AgF6Rb2Y [Fm-3m] by GGA-PBEsol => onset energy of strong light absorption (abs. coeff. 10/μm) 6.292 eV, 589 nm reflectivity 5.000 %, n(589 nm) 1.576, extinction coefficient k at 589 nm 0.000, n(193 nm) 1.939, extinction coefficient k at 193 nm 0.219